DFT results

Within r²SCAN+rVV10, initially bare wurtzite ZnO(10-10), after adsorbing 6.0 HCl per nm² (1.34 nm² cell) (remark: from a provisional projection) is found to have a mean ICOHP of the intact back bonds to O before the modification (surface Zn bonded to 2 Cl of the added atoms) of -2.41 eV and a mean ICOHP of the intact back bonds to O after the modification (surface Zn bonded to 2 Cl of the added atoms) of -1.58 eV. Within r²SCAN+rVV10, α-cristobalite SiO2(101) with 4.9 single silanols per nm², in which 0.6 OH per nm² have been replaced by Cl (in-plane supercell area: 1.63 nm2) (remark: from a provisional projection) is found to have a mean ICOHP of the intact back bonds to O before the modification (surface Si bonded to 1 Cl of the added atoms) of -9.00 eV and a mean ICOHP of the intact back bonds to O after the modification (surface Si bonded to 1 Cl of the added atoms) of -8.97 eV. HF-adsorbed a-InGaZnO4 (6.0 HF/nm², initially bare surface) (in-plane supercell area: 1.16 nm2) was studied in r²SCAN+rVV10 (remark: a rebuilt layer, which a real surface needn't reach; from a provisional projection; one patch of a glass that a learned potential made), where its mean ICOHP of the intact back bonds to O before the modification (surface Zn bonded to 1 F of the added atoms) equals -1.81 eV and its mean ICOHP of the intact back bonds to O after the modification (surface Zn bonded to 1 F of the added atoms) equals -1.59 eV. hydroxylated rutile SnO2(110), with 4.7 terminal OH and 4.7 bridging OH per nm², after adsorbing 0.8 HF per nm² (in-plane supercell area: 1.29 nm2) was studied in r²SCAN+rVV10 (remark: from a provisional projection; sensitive to the slab's thickness), where its mean ICOHP of the intact back bonds to O before the modification (surface Sn bonded to 1 F of the added atoms) equals -4.54 eV and its mean ICOHP of the intact back bonds to O after the modification (surface Sn bonded to 1 F of the added atoms) equals -4.68 eV. a rearranged form of amorphous Al2O3 with OH, after replacing 5.4 OH per nm² by Br (1.11 nm² cell) was studied in r²SCAN+rVV10 (remark: a rebuilt layer, which a real surface needn't reach; from a provisional projection; one patch of a glass that a learned potential made), where its mean ICOHP of the intact back bonds to O before the modification (surface Al bonded to 1 Br of the added atoms) equals -5.41 eV and its mean ICOHP of the intact back bonds to O after the modification (surface Al bonded to 1 Br of the added atoms) equals -5.31 eV. Within r²SCAN+rVV10, the hydroxylated (001) surface of anatase TiO2, carrying 4.7 terminal OH per nm², with 4.7 HF per nm² adsorbed (in-plane supercell area: 1.28 nm2) (remark: a rebuilt layer, which a real surface needn't reach; from a provisional projection) is found to have a mean ICOHP of the intact back bonds to O before the modification (surface Ti bonded to 1 F of the added atoms) of -4.64 eV and a mean ICOHP of the intact back bonds to O after the modification (surface Ti bonded to 1 F of the added atoms) of -4.72 eV. initially bare monoclinic ZrO2(-111), after adsorbing 0.8 HF per nm² (1.33 nm² cell) was studied in r²SCAN+rVV10 (remark: from a provisional projection), where its mean ICOHP of the intact back bonds to O before the modification (surface Zr bonded to 1 F of the added atoms) equals -4.45 eV and its mean ICOHP of the intact back bonds to O after the modification (surface Zr bonded to 1 F of the added atoms) equals -3.83 eV. hydroxylated m-HfO2 (001) surface, bridging OH density 7.6 nm⁻², following replacement of 1.9 OH nm⁻² by Br (in-plane supercell area: 1.05 nm2) was studied in r²SCAN+rVV10 (remark: from a provisional projection), where its mean ICOHP of the intact back bonds to O before the modification (surface Hf bonded to 1 Br of the added atoms) equals -5.16 eV and its mean ICOHP of the intact back bonds to O after the modification (surface Hf bonded to 1 Br of the added atoms) equals -4.99 eV. restructured clean β-Ga2O3(010) after O-to-F exchange of 0.7 O nm⁻² at 2 F per O removed (in-plane supercell area: 1.37 nm2) was studied in r²SCAN+rVV10 (remark: a rebuilt layer, which a real surface needn't reach; from a provisional projection), where its mean ICOHP of the intact back bonds to O before the modification (surface Ga bonded to 1 F of the added atoms) equals -4.80 eV and its mean ICOHP of the intact back bonds to O after the modification (surface Ga bonded to 1 F of the added atoms) equals -5.28 eV. F-substituted bixbyite In2O3(111) (initially bare, 0.6 O nm⁻² replaced, 2 F for each) (in-plane supercell area: 1.78 nm2) was studied in r²SCAN+rVV10 (remark: from a provisional projection), where its mean ICOHP of the intact back bonds to O before the modification (surface In bonded to 1 F of the added atoms) equals -3.39 eV and its mean ICOHP of the intact back bonds to O after the modification (surface In bonded to 1 F of the added atoms) equals -3.53 eV. Within r²SCAN+rVV10, a rearranged hydroxyl-terminated (OH) hexagonal La2O3(0001) slab in which Cl atoms replace 2.5 OH groups per nm² (in-plane supercell area: 1.20 nm2) (remark: from a provisional projection) is found to have a mean ICOHP of the intact back bonds to O before the modification (surface La bonded to 1 Cl of the added atoms) of -3.00 eV and a mean ICOHP of the intact back bonds to O after the modification (surface La bonded to 1 Cl of the added atoms) of -3.10 eV.